ωB97M-V//r2SCAN+rVV10 gives amorphous SiO$_2$ with 4.1 F per nm², with adsorbed NH$_3$ (non-dissociative adsorption, θ = 0.69 nm⁻²) (remark: not checked against measurements; one small patch, and a learned potential made the glass; the surface is metastable, as it has a lower form) an adsorption energy (negative if bound) of -0.57 eV.